Q: What does DFT-PBE give for NbW3 [Fm-3m] (remark: doubtful: it includes the strain energy of another functional's geometry)?
A: The energy of mixing from Nb and W in the Im-3m structure is -59.07 meV/atom.